Computed values

Q: What does LDA give for CaYAu2Ge2 (space group P-3m1)?
A: The near-Fermi-level density of states (DOS, window half-width ≈ 0.2 eV) is 0.498 states/eV per atom.